First-principles data

With scalar-relativistic Hartree-Fock, we obtain for the scandium–titanium neutral-atom pair in isolation (lowest state identified, spin-unrestricted SCF) (remark: unlike r2SCAN's) a twice the total spin projection (2S_z) at 0.9 Å of 3, a twice the total spin projection (2S_z) at 1.1 Å of 5, a twice the total spin projection (2S_z) at 1.2 Å of 5, a twice the total spin projection (2S_z) at 1.3 Å of 5, a twice the total spin projection (2S_z) at 1.4 Å of 5 and a twice the total spin projection (2S_z) at 1.8 Å of 5.
With a collision-limit estimate on PBE0-D3(BJ), we obtain for the gas-phase reaction MgCpF → MgCp + F (remark: not checked against measurements) a log10 of the upper limit to the high-pressure-limit rate constant (s⁻¹) at 200 °C of -45.8, a log10 of the upper limit to the high-pressure-limit rate constant (s⁻¹) at 300 °C of -34.8 and a log10 of the upper limit to the high-pressure-limit rate constant (s⁻¹) at 400 °C of -27.2.
With r2SCAN with semicore states, we obtain for a Ga atom (bonded to 4 O at 1.81 to 1.95 Å) in reduced-density amorphous InGaZnO4 (ρ = 4.75 g cm⁻³) (non-defective cell, melt-quench realization 1) (remark: such values missed their lab check; a learned potential made the glass) a ⁷¹Ga quadrupolar coupling constant C_Q of 26.6 MHz.
With r2SCAN+rVV10, we obtain for a 2-atom Ti cluster on bare InP(110) (lowest form found, including any reaction with the surface) (remark: an atom lies within the surface; it reacts with the surface, and a lower structure may well be missing) a minimum Ti–Ti distance within the cluster of 2.73 angstrom, a shortest distance to a surface P atom of 2.31 angstrom, a Bader charge transfer from the cluster to the support (positive when the cluster loses electrons) of 2.66 e, a cluster net spin magnetic moment from Hirshfeld analysis of 0.0 μB and a binding energy of the cluster to the surface, relative to the free cluster in the same frozen geometry (positive if bound) of 7.49 eV.
Calculations on Be on Ta's site in amorphous Ta2N (mean over sites) with r2SCAN (remark: not checked against measurements; a learned potential made the glass) yield an energy of substitution with Be and Ta chemical potentials taken from the bulk elements of 0.74 eV.
Calculations on the aqueous conversion of [BiF5]²⁻ (square pyramidal, singlet) to [BiF5(H2O)2]²⁻ (pentagonal bipyramidal, singlet) (stoichiometry completed with H₂O(l)) with ωB97M-V/SMD//B3LYP-D4 with 12 explicit outer waters and a learned potential's vibrations (remark: not checked against measurements; unsure by about 10 kJ/mol) yield a standard ΔG at 25 °C of 22.0 kJ mol⁻¹.
Calculations on missing O atom with F added, near the boundary of amorphous SiO2 on amorphous InGaZnO4 (model 2) (z = 1.7 Å into amorphous SiO2, with z = 0 at interface 1) with r2SCAN (remark: one site in one model; includes a wider rearrangement of the stack; a nearby site is lower; a lower state of another sort isn't counted; not checked against measurements) yield a DFT reaction energy of passivation against F2 molecules, E_F at mid-gap in amorphous InGaZnO4 (negative values exothermic) of -4.87 eV and a reaction energy of passivation by HF with release of 1/2 H2, Fermi level at midgap of amorphous InGaZnO4 (negative = exothermic) of -2.05 eV.
With r2SCAN, we obtain for an O atom (neighbours Ga at 1.90 Å (which has 3 O), Ga at 1.96 Å (5 O), In at 2.13 Å (5 O); 2.66 Å from the defect) at an O vacancy holding two H (charge +1; as H2; the missing O was bonded to 1 In, 2 Ga and 1 Zn; nearest metals Ga at 2.1 Å, Ga at 2.3 Å, In at 2.4 Å, Zn at 2.8 Å and Ga at 3.4 Å) in amorphous indium gallium zinc oxide with an atomic ratio of In:Ga:Zn = 2:3:1 (remark: a learned potential made the glass; this form is never the stable one in HSE06) a spin-up minus spin-down s-electron count in the atomic PAW sphere of 0.006 electrons and a n_p↑ − n_p↓ within the atomic PAW sphere of 0.047 electrons.
Calculations on Cd-doped antipolar orthorhombic Pbca HfO2 with 3.12% Cd on the cation sites and 1.56% charge-compensating O vacancies on the O sites (zero stress, one Hf31CdO63 special quasirandom structure (SQS)) with r2SCAN+rVV10 yield an effective coordination number of cadmium of 5.8, an average bond length of Cd of 2.278 angstrom, an effective coordination number of hafnium of 6.8, an average bond length of Hf of 2.130 angstrom, an effective coordination number of oxygen of 3.4 and an average bond length of O of 2.131 angstrom.
With HSE06 on r2SCAN geometries, we obtain for an O atom (bonded to 2 In and 2 Zn; 3.53 Å from the defect) at an O vacancy holding one H (charge +1; as H on metal; the missing O was bonded to 3 In; nearest metals In at 2.0 Å, In at 2.3 Å, In at 2.5 Å, Zn at 3.6 Å and In at 3.7 Å) in amorphous indium gallium zinc oxide with an atomic ratio of In:Ga:Zn = 3:1:2 (remark: such values missed their lab check; a learned potential made the glass) a ¹⁷O NMR quadrupolar coupling parameter C_Q of 0.65 MHz.
With ωB97M-V/SMD//B3LYP-D4, we obtain for the second transition state in the aqueous cleavage of the Si-O bond of Si(OH)2-O in the ring Si(OH)2O(Si(OH)2O) (a cluster model of strained SiO2) by HF with H3O⁺ (3 further explicit waters, etchant at 1 mol/L, its parts already together, associative path; at this point: Si-O breaks and 3 H transfers) (remark: a structure keeps a stray imaginary mode) a Si-O WBO (bond to leaving group) of 0.33, an IAO-derived charge of the silicon center of 1.96 e and a charge of the departing O atom in the intrinsic atomic orbital basis of -0.94 e.
Calculations on HexSH adsorbed on bare Ru(0001) (adsorbed as the whole molecule, 0.99 per square nanometre) with rev-vdW-DF2 (remark: the same calculation in r2SCAN+rVV10 missed its lab check; at best metastable, as a reacted form is lower in r2SCAN+rVV10) yield an adsorption energy E_ads (negative = exothermic) of -2.02 eV.
Calculations on diffusion of the Ca_Ga-V_Ga complex in wurtzite GaN (path: the lowest for long-range travel within one plane, charge -4) with HSE06 (remark: the pair may not be bound; a rival form or path lies close; not checked against measurements) yield a minimum eigenvalue of ΔP_ij = P_ij(saddle) − ⟨P_ij(ground state)⟩, averaged over orientations, P being the elastic dipole tensor (positive for expansion) of -12.2 eV, a middle eigenvalue of ΔP = P_saddle − ⟨P_ground state⟩, with ⟨ ⟩ the average over orientations (positive for lattice expansion) of -4.5 eV and a maximum eigenvalue of the elastic dipole difference P_saddle − ⟨P_gs⟩, with ⟨ ⟩ the average over orientations (positive = expansive) of 5.9 eV.
With r2SCAN+rVV10, we obtain for the reaction Cl* + H* → HCl(g) (recombinative desorption) at two neighbouring rebonded atoms at a step's foot (Ge-Cl and Ge-H) on otherwise Cl-covered Si(001)-2×1 with rebonded SB steps (4.73 nm² cell) (remark: the saddle may be that of another motion) a R(Cl-H) in the transition-state geometry, new bond of 1.29 angstrom, a TS bond length of the Ge–H bond that is cleaved of 3.72 angstrom, a TS bond length of the Ge–Cl bond that is cleaved of 2.72 angstrom and a ν_i(TS), lower bound of 226 cm-1.
Calculations on amorphous indium gallium zinc oxide (In:Ga:Zn = 2:1:2 in atomic ratio) with interstitial oxygen (where the defect of charge 0 is a peroxide species, each O coordinated to Ga and In, the first at 2.05 and 2.24 Å, the second at 1.91 and 2.21 Å, respectively) with r2SCAN (remark: a learned potential made the glass; not checked against measurements, and a related check on crystals missed; one site in one model) yield a (0/-2) level relative to the valence band maximum of 0.78 eV.
Calculations on gaseous ReO3F (name: fluorotrioxorhenium) with binary-encounter-Bethe (BEB) theory on Hartree-Fock orbitals with an ωB97M-V threshold (remark: not checked against measurements; Hartree-Fock's electronic state may differ from DFT's) yield a k_iz (Maxwellian, T_e = 2 eV) of 2.9e-17 m³/s, a k_iz (Maxwellian, T_e = 3 eV) of 4.2e-16 m³/s, a k_iz (Maxwellian, T_e = 5 eV) of 4.4e-15 m³/s and a k_iz (Maxwellian, T_e = 10 eV) of 3.4e-14 m³/s.